Calculations on the reaction HfCl4 → HfCl3* + Cl* at a full inhibitor layer of 1-hexene (bound by BuCHCH2 → C6H11* + ½ H2; 2.7 per nm²) on bare Cu(111) surface (1.48 nm² surface unit cell) with r2SCAN+rVV10 (remark: the inhibitors move aside, over an unknown barrier) yield a reacting Hf-Cl distance at the transition state of 3.18 Å, a reacting Hf-Cu distance at the transition state of 3.17 Å and a reacting Cl-Cu distance at the transition state of 2.42 Å.